crystal	case	theory	remark	average bond length around N [Å]	min. NN distance of N [Å]	largest distance from N to a nearest neighbor [Å]	displacement Δr of N relative to the host lattice site [Å]	magnetic moment per impurity atom [μB]	mean NN distance dNN of the replaced atom (undoped host) [Å]
Si (Fd-3m) with N on 0.781% of the Si sites (3.9×10²⁰ cm⁻³)	periodic array of neutral dopants, at the undoped r2SCAN lattice, site symmetry 3m	r²SCAN	not checked against measurements; another form is close in energy, and other methods may prefer it	2.172	1.853	3.128	0.56	1	2.357